First-principles data

SnSi₆C₇ (R3m), ε = -2.25% along [0001], all other strain components zero by PBEsol → harmonic average of the effective mass of holes over crystal directions 0.638 mₑ, strain-induced change in total energy 9.237 meV/atom, stress along the uniaxial loading direction (positive for tension) -11.93 GPa